Computed values

C2H4 on unpassivated, bare Cu(111), undissociated, 1.14 molecules/nm² | r2SCAN+rVV10 | shortest C-Cu bond length between adsorbate and surface: 2.19 Å | largest adsorption-induced change in C-C bond length: 0.052 Å | largest C-H bond length change upon adsorption: 0.002 Å